Calculated properties

low-density amorphous InGaZnO4 (4.75 g/cm³), O atom (bonded to 1 In, 1 Ga and 1 Zn at 1.85 to 2.07 Å), defect-free, quenched sample 7
functional: HSE06 on r2SCAN geometries
remark: such values missed their lab check; a learned potential made the glass
NQCC C_Q for ¹⁷O: -4.94 MHz